Formula & Space group & Method & Total magnetic moment per atom [μ_B/atom] \\
\hline
Y$_{4}$CoAu$_{3}$ & P4/mmm & DFT (r2SCAN) & 0.12 \\
TiFe$_{6}$Ga$_{6}$ & Immm & DFT (r2SCAN) & 1.06 \\
MnInF5 & Immm & r2SCAN+U & 0.00 \\
Y10Ga3Bi3 & P-62m & DFT (r2SCAN) & 0.06 \\
La$_{3}$CoGa$_{3}$Si$_{2}$ & P-62m & DFT (r2SCAN) & 0.00 \\
CrPt$_{9}$Zn$_{2}$ & P4/mmm & DFT (r2SCAN) & 0.00 \\
Cr$_{8}$Fe & I4/mmm & DFT (r2SCAN) & 0.00 \\
Sr$_{3}$Ca$_{2}$Bi$_{3}$ & P6$_{3}$/mcm & r2SCAN+rVV10 & 0.12 \\